Calculations on Mn3Tl2F8 (space group #12) with HSE yield an optical birefringence at a wavelength of 193 nm based on the HSE06 electronic structure of 0.182 and a n(193 nm, HSE06) of 1.88. Calculations on GeTe2 (germanium ditelluride) (space group #164) with G0W0@r2SCAN yield a G0W0 electron lifetime at 2 eV of 12.3 fs, an electron inelastic mean free path λ at 2 eV in the G0W0 approximation of 9.9 nm, an electron inelastic mean free path λ at 5 eV in the G0W0 approximation of 2.2 nm, a G0W0 hole lifetime at 2 eV of 4.3 fs and an inelastic scattering length of holes at 2 eV in the G0W0 approximation of 4.7 nm. With r²SCAN, we obtain for TaNi2Te2 (space group Pnma) a hyperbolic bandwidth of 0.08 eV, a C*ab of 2, a L* value of 74, a CIE a* of 1, a b* value of 2 and a minimum plasma frequency over polarization directions of 0.55 eV. With r2SCAN+rVV10, from the optical spectrum, we obtain for GaMg6Ge2 (space group #189) (wavelength: 1240, thickness: 10) a plasma frequency of the conduction electrons of 4.30 eV. Calculations on Sr6YAlB6O18 (space group #148) with HSE yield a calculated minimum direct band gap of 6.77 eV, a density ρ of 4.23 g/cm3 and an energy relative to competing phases of -5 meV per atom. Calculations on Cu2Sr4O7 (space group #14) with strained cells' stresses (r2SCAN+U) yield a longitudinal (P-wave) modulus fed into AMSET of 184 GPa. Calculations on SmIO5 (space group #15) with HSE yield a static dielectric constant ε0 of 14.5. With r²SCAN, we obtain for the (211) surface of Ni6GaSi (space group Fm-3m) a surface energy σ of 2.27 J m-2. Calculations on CdAg2GeSe4 (space group #82) (temperature: 600, bands: hse06, carriers: electrons, doping: 19) with AMSET without the carriers' screening of phonons (r2SCAN's bands fitted to HSE06's, with spin-orbit coupling) yield an AMSET electron drift mobility at T = 600 K of 222 cm² V⁻¹ s⁻¹, an electron drift mobility along the second-best axis at T = 600 K from AMSET of 216 cm² V⁻¹ s⁻¹, a polar optical phonon (POP) fraction of intrinsic electron scattering at 600 K of 93 %, a Fröhlich scattering rate for electrons in the pristine material at 600 K of 53.7 per ps, an electron mobility at n = 10¹⁹ cm⁻³ and 600 K (AMSET) of 158 cm² V⁻¹ s⁻¹ and an electrical conductivity σ calculated with AMSET for 10¹⁹ cm⁻³ electron doping at 600 K of 254 S/cm. Calculations on W2TiLa2Na2O12 (space group #148) (spin-restricted) with r²SCAN yield a calculated minimum direct band gap of 3.55 eV. Calculations on AlZr3N (space group #63) with r²SCAN yield a shear elastic modulus of 97 GPa and an elastic modulus of 239 GPa. With r2SCAN+U, we obtain for MgTiVP3O12 (space group #161) a mean free path at which the normalized cumulative κph reaches 0.5 at 300 K in r²SCAN+U BTE calculations of 30.5 nm and a r2SCAN+U BTE 4ph share of heat-carrying phonon scattering at T = 300 K of 13.2 %. Calculations on MgZn2-type Na2K with r²SCAN yield a density ρ of 0.95 g/cm3, an energy relative to competing phases of -3 meV per atom, an atomisation energy per atom of 1.00 eV atom⁻¹ and an electronic density of states at the Fermi level N(EF) of 0.56 per eV per atom. With HSE, we obtain for La2SiP (space group Cmcm) a cell volume per atom of 27.0 Å³/atom. With r²SCAN, we obtain for the (112) surface of Y2Pt (space group Pnma) a workfunction of 3.35 eV. With r²SCAN, we obtain for ZrTiTe4 (space group P2/m) a r2SCAN plasma frequency of 1.84 eV, a r2SCAN square-wire resistivity ρ (w = 8 nm, T = 300 K) of 143.5 micro-ohm cm, an electrical resistivity due to phonon scattering at 77 K, calculated with Ziman's formula and the r2SCAN functional of 30.31 micro-ohm cm, a r2SCAN Drude scattering time τ at 300 K of 9.4 fs, a phonon-limited temperature coefficient of resistivity α (r2SCAN, 300 K) of 0.347 % per K and a ρ_max/ρ_min over crystal directions of 6.98. With GGA-PBEsol, we obtain for Bi2Ba (space group #11) (compare: mixture) a V_PBEsol of 35.89 Å³/atom and a PBEsol formation energy of -0.700 eV atom⁻¹. With r²SCAN, we obtain for Ag6RhF12 (space group R-3) (remark: the magnetic order is undecided) a highest magnetic moment on any atom of 0.27 μB, a μ0M of 0.13 T, an unsigned degree of spin polarisation at EF of 100 % and a ferromagnetic stabilization energy relative to the lowest competing magnetic order of 3 meV per magnetic atom. Calculations on CoNi2Se4 (space group #8) with r2SCAN+rVV10 yield a formation energy per atom of -0.34 eV atom⁻¹. Calculations on Eu2SbI (space group R-3m) with r²SCAN yield a cell volume per atom of 37.4 Å³/atom. With r2SCAN+rVV10, we obtain for ilmenite-type TlSbO3 a magnetic moment per atom of 0.00 μB per atom. Calculations on the (101) surface plane of InPd2Ca2 (space group #15) with r²SCAN yield a workfunction of 3.44 eV. With Ziman's formula (on r2SCAN's electron-phonon coupling, with PBEsol's spin-orbit correction), we obtain for NbTa2B2 (space group #127) a d ln ρe-ph/dT at T = 300 K (r2SCAN, SOC-corrected where applicable) of 0.422 % per K. With anisotropic Eliashberg theory in r2SCAN, we obtain for ZrGeSi (space group C2/c) an anisotropic Migdal–Eliashberg critical temperature Tc (r²SCAN, SOC-corrected where applicable) of 0.5 K. Calculations on LiSb4Se7 (space group #164) with r2SCAN+rVV10 yield a magnetic moment per atom of 0.00 μB per atom. With r2SCAN+rVV10, we obtain for BiY2O2 (space group #139) a shear elastic modulus of 38 GPa and an elastic modulus of 99 GPa. With r²SCAN, we obtain for the (100) surface plane of NbLi5O5 (space group #12) a surface energy σ of 0.76 J m-2. Calculations on olivine-type lithium magnesium phosphate with r2SCAN+rVV10 yield an incompressibility of 101 GPa. Calculations on CuZn3InS5 (space group P1) with Boltzmann equation in r2SCAN+rVV10 yield a proportion of κL due to wave-like phonon tunnelling at 300 K (Boltzmann equation, r2SCAN) of 1.56 %, a κL,max/κL,min at 300 K (r2SCAN, BTE) of 1.15, a lattice thermal conductivity along the least conductive direction at 300 K (BTE, r2SCAN) of 11.73 W/(m K), a mean phonon Γ/ω (r2SCAN+vdW, 300 K) of 1.5 % and an average lattice thermal conductivity at 300 K from the Boltzmann transport equation with r2SCAN of 12.53 W/(m K). Calculations on V3Ti2Li5O10 (space group #2) with Boltzmann equation in r2SCAN+U yield a relative contribution of phonon coherences to the lattice thermal conductivity at 300 K (BTE, r2SCAN+U) of 10.93 % and a mean relative phonon linewidth at 300 K (r2SCAN+U) of 2.7 %. With Boltzmann equation in the hybrid HSE06, we obtain for stannite Cu2HgGeTe4 (space group I-42m) (temperature: 300) (remark: k-mesh untested) an average lattice thermal conductivity at 300 K from the Boltzmann transport equation (HSE06) of 2.73 W/(m K), a min. principal κL (300 K, BTE, HSE06) of 2.30 W/(m K) and a lattice thermal conductivity anisotropy ratio κ_max/κ_min at 300 K (BTE, HSE06) of 1.28. Calculations on FeCoAs (space group P-62m) with r²SCAN yield a spin polarization of the current (negative for minority spin) of 0.00 %, a smallest principal plasma frequency of 0.89 eV, a max. eigenvalue of the ωp tensor of 1.19 eV, a resistivity–MFP product of 70.5 10⁻¹⁶ Ω m², a (ρλ)_min (best transport axis) of 61.2 10⁻¹⁶ Ω m² and a worst-axis ρλ product of 101.8 10⁻¹⁶ Ω m².